{"compound": "yttrium bismuth oxide YBiO₃", "space_group": "#15", "system": "substitutional Ge on the Bi site (Ge_Bi), sublattice concentration 1/8", "method": "r2SCAN+rVV10", "remark": "doubtful: it includes the strain energy of another functional's geometry", "energy of substitution [eV]": 0.55}
{"compound": "cobalt silicide Co₃Si₂", "space_group": "#164", "system": "substitutional Al on the Si site (Al_Si), sublattice concentration 1/12", "method": "r²SCAN", "energy of substitution [eV]": 0.90}
{"compound": "aluminum phosphide AlP", "space_group": "#136", "system": "substitutional Se on the P site (Se_P), sublattice concentration 1/32", "method": "PET-OMAD-S (machine-learned potential)", "energy of substitution [eV]": -0.53}
{"compound": "TiAl₃ intermetallic", "space_group": "#12", "system": "substitutional Zr on the Ti site (Zr_Ti), sublattice concentration 1/9", "method": "MACE-MPA-0 (machine-learned potential)", "energy of substitution [eV]": 0.13}
{"compound": "titanium niobium germanide Ti₃NbGe₈", "space_group": "#21", "system": "substitutional Hf on the Ti site (Hf_Ti) (site 2 of 2), sublattice concentration 1/6", "method": "r2SCAN+SOC", "remark": "doubtful: it includes the strain energy of another functional's geometry", "energy of substitution [eV]": -0.02}
{"compound": "Sn₃Ge₅Si₄", "space_group": "#8", "system": "substitutional Al on the Ge site (Al_Ge) (site 5 of 5), sublattice concentration 1/15", "method": "r2SCAN+SOC", "remark": "doubtful", "energy of substitution [eV]": 0.10}
{"compound": "copper manganese rhodium selenide CuMnRhSe₄", "space_group": "#74", "system": "substitutional Sb on the Se site (Sb_Se) (next to 1 Cu, 2 Mn and 1 Rh), sublattice concentration 1/16", "method": "r2SCAN-L", "remark": "not the ground state; doubtful: it includes the strain energy of another functional's geometry", "energy of substitution [eV]": 1.04}
{"compound": "strontium aluminum niobium oxide Sr₂AlNbO₆", "space_group": "#225", "system": "substitutional Ru on the Nb site (Ru_Nb), sublattice concentration 1/4", "method": "HSE06", "remark": "doubtful: it includes the strain energy of another functional's geometry", "energy of substitution [eV]": 6.99}